precursor complex for gas-phase conversion of WCl₅ and SiH₃OH into W(OSiH₃)Cl₄ and HCl, doublet; second reactant: a molecular model of a lone silanol, in its smallest model; surface modeled: silica / PW6B95-D3(BJ)//ωB97X-D3(BJ) (remark: not checked against measurements; strong spin-orbit coupling is left out) / ΔH_298 with respect to the isolated reactants: -67.8 kJ mol⁻¹
amorphous In-Ga-Zn oxide (In:Ga:Zn = 1:2:1), Ga atom (bonded to 5 O and 1 H; to 5 O without the defect; 2.11 Å from the defect) at an O vacancy with one H 3.9 Å away (charge -1; as H on metal; the missing O was bonded to 1 In and 2 Ga; the metals nearest to the vacant site are In at 1.4 Å, Ga at 1.7 Å, Zn at 2.2 Å, Ga at 2.8 Å and Zn at 3.6 Å) / r²SCAN (remark: such values missed their lab check; a learned potential made the glass; metals trap two of the electrons, and in HSE06 such forms are almost never as stable as charge +1) / ⁷¹Ga NMR quadrupolar coupling parameter C_Q: 20.4 MHz / η_Q: 0.75